At the PBEsol level, Ti6NbGa (Amm2) shows a G of 38.7 GPa and an elastic modulus of 105 GPa. According to r²SCAN+U, Ag2CuO2 (Immm, No. 71) has a G of 21 GPa and an elastic modulus of 60 GPa. At the r²SCAN+rVV10 level, CsIn4Bi3 (P-3m1) shows a G of 11 GPa and an elastic modulus of 28 GPa. According to r2SCAN, Cs3ReF8 (I4/mmm, No. 139) has a G of 13 GPa and an elastic modulus of 34 GPa. In experiments on FeSi2 (Cmce), the Young's modulus is 205 GPa. According to r2SCAN, FeSi2 (P4/mmm, No. 123) has a G of 140 GPa and an elastic modulus of 340 GPa. At the r2SCAN level, ThFe2B2 (Fddd) shows a G of 56 GPa and an elastic modulus of 153 GPa. According to r2SCAN, ScAlNb2N4 (P-3m1, No. 164) has a G of 215 GPa and an elastic modulus of 518 GPa. At the r2SCAN level, ilmenite-type ZnSnO3 (R-3) shows a G of 48 GPa and an elastic modulus of 131 GPa. According to r2SCAN, Li2BaFeAlAs2P (Pmmn, No. 59) has a G of 38 GPa and an elastic modulus of 92 GPa. At the r2SCAN level, Na2ZnBe2O4 (Cm) shows a G of 23 GPa and an elastic modulus of 61 GPa. According to r2SCAN, VRe2Mn (Fm-3m, No. 225) has a G of 104 GPa and an elastic modulus of 276 GPa. According to r2SCAN, Fe6Co2Al (R-3) has a G of 95 GPa and an elastic modulus of 241 GPa. At the r2SCAN level, CoBO3 (R-3c, No. 167) shows a G of 162 GPa and an elastic modulus of 397 GPa. According to r2SCAN, Mn2CoAlC (P4/mmm, No. 123) has a G of 88 GPa and an elastic modulus of 218 GPa. According to r2SCAN, NaNbF6 (Fm-3m) has a G of 11 GPa and an elastic modulus of 29 GPa. At the r2SCAN level, Fe7Ir2 (P-3m1, No. 164) shows a G of 86 GPa and an elastic modulus of 227 GPa. According to r2SCAN, Na3GaAs2 (Ibam) has a G of 12 GPa and an elastic modulus of 30 GPa. At the r2SCAN level, perovskite YGaO3 (Pnma, No. 62) shows a G of 94 GPa and an elastic modulus of 245 GPa. At the r2SCAN level, cubic spinel ZnIn2O4 shows a G of 64 GPa and an elastic modulus of 170 GPa. According to r²SCAN+rVV10, Y3Sc(OH)12 (Pm, No. 6) has a G of 34 GPa and an elastic modulus of 92 GPa. According to r2SCAN, Nb6VGe (Pm-3, No. 200) has a G of 83 GPa and an elastic modulus of 215 GPa. According to r2SCAN, La2Th2Pu (R-3m, No. 166) has a G of 26.6 GPa and an elastic modulus of 62 GPa. According to r2SCAN, Hf3O (R-3c, No. 167) has a G of 85 GPa and an elastic modulus of 217 GPa. According to PBEsol, MgScNb3VN6 (P6322, No. 182) has a G of 191 GPa and an elastic modulus of 466 GPa. At the r²SCAN+U level, double perovskite Ca2NiWO6 shows a G of 79 GPa and an elastic modulus of 204 GPa. At the r2SCAN level, Co3NiPdPtCu4 (P4/mmm, No. 123) shows a G of 74 GPa and an elastic modulus of 196 GPa. At the r2SCAN level, Ag4TeO5 (I-4m2, No. 119) shows a G of 29 GPa and an elastic modulus of 77 GPa. According to r2SCAN, V5FeNi2 (P-4m2) has a G of 103 GPa and an elastic modulus of 262 GPa. At the r2SCAN level, C14 LuRu2 shows a G of 47 GPa and an elastic modulus of 130 GPa. At the r²SCAN+U level, Li2CoO2 (I41/acd) shows a G of 46 GPa and an elastic modulus of 119 GPa. At the r2SCAN level, LiBe2AlO4 (I-4) shows a G of 103 GPa and an elastic modulus of 257 GPa. According to r²SCAN+rVV10, KCaAsO4·8H2O (Amm2, No. 38) has a G of 17 GPa and an elastic modulus of 45 GPa.